First-principles data

VCr7 in No. 123 | DFT-r2SCAN | C33 520.8 GPa | C44 100.1 GPa | Voigt-Reuss-Hill Poisson ratio ν_VRH 0.293 | v_L (polycrystal) 7.679 km s⁻¹ | S-wave velocity of the polycrystalline material 4.153 km s⁻¹ | Θ_D (elastic) 611.2 K
Nb5Ge3 in I4/mcm, +0.5% biaxial strain in the (100) plane | DFT-r2SCAN | cell parameter along the c axis 12.09 Å | density 8.372 g/cc | mean nearest-neighbour (NN) spacing 2.634 Å | shortest bond length from Ge to its first coordination sphere 2.543 Å | maximum first-shell Ge–neighbour separation r_max 3.022 Å | out-of-plane strain ε_⊥ for the (100) orientation -0.301 % [experimental value: unstrained Nb5Ge3 (W5Si3 type, I4/mcm): density = 8.55 g/cm³ (X-ray density); unstrained Nb5Ge3 (tetragonal, I4/mcm): a = 10.165, c = 5.135 Å (X-ray diffraction)]
TaVSi2As2 in No. 99 | N12-SX | electronic density of states near the Fermi level (within about 0.2 eV) 0.152 states/eV per atom
NbI5 in P-1, at 6 GPa | GLLB-SC | theoretical minimum vertical band gap 0.690 eV